Crystal	Symmetry	System	Method	Remark	Result
C₂Si₃	Imm2, No. 44	-	LDA	-	density of states within about 0.2 eV of the Fermi energy 0.297 states/eV per atom
HfSnSe₂Te₂	P-3m1, No. 164	-	r2SCAN	-	density of states within about 0.2 eV of the Fermi energy 0.136 states/eV per atom
NbAu3	P63/mmc	-	HSE06	-	density of states within about 0.2 eV of the Fermi energy 0.702 states/eV per atom
SrAuGe₃	I4mm, No. 107	in the unit cell of SrAuSn₃	HSE06	-	density of states within about 0.2 eV of the Fermi energy 0.353 states/eV per atom
Nb₂Ti₂C₃	R3m, No. 160	-	PBEsol	-	density of states within about 0.2 eV of the Fermi energy 0.479 states/eV per atom
Ta₂TiIr	Fm-3m, No. 225	-	PBEsol	-	density of states within about 0.2 eV of the Fermi energy 0.658 states/eV per atom; mean Fermi speed 4.097 10⁵ m/s; polycrystalline shear modulus in the Voigt-Reuss-Hill approximation 84.76 GPa; VRH Young's modulus 227.2 GPa; stiffness matrix element C11 360.3 GPa; stiffness matrix element C12 175.6 GPa
antiperovskite La₃AlN	-	-	HSE06	-	density of states within about 0.2 eV of the Fermi energy 0.382 states/eV per atom
Zr₂RhP	Amm2, No. 38	-	AM05	-	density of states within about 0.2 eV of the Fermi energy 0.766 states/eV per atom; mean Fermi speed 3.291 10⁵ m/s
B20 nickel monosilicide	P2₁3, No. 198	-	PBEsol	doubtful: the average over energy may be far from the value at the Fermi level itself, and can even change the other way	density of states within about 0.2 eV of the Fermi energy 0.333 states/eV per atom
TaRhCoZn	I-4m2, No. 119	under 10 GPa	PBEsol	-	density of states within about 0.2 eV of the Fermi energy 0.356 states/eV per atom; mean Fermi speed 5.376 10⁵ m/s
WPt	Amm2, No. 38	-	LDA	-	density of states within about 0.2 eV of the Fermi energy 0.581 states/eV per atom
SrMoF₆	R-3, No. 148	-	LDA+SOC	-	density of states within about 0.2 eV of the Fermi energy 0.916 states/eV per atom; maximum spin magnetic moment on a single atom 1.651 μ_B; maximum absolute m_orb over all atomic sites 0.327 μ_B